DFT results

crystal; functional; remark; nitrogen-silicon distance in the activated complex (bond being broken) [angstrom]; rigid-slab imaginary frequency at the first-order saddle point, given as a positive number [1/cm]; q_ads(TS), net Bader charge [e]; ZPVE correction to the forward barrier height [eV]
SiBr2N(CH3)2* dissociation into N(CH3)2* + SiBr2* on the silicon-terminated (210) surface of HfSi (b < c < a setting); rev-vdW-DF2; the barrier may be far too high, as the path may not begin at the reactant's lowest pose; 2.65; 147; -1.04; -0.04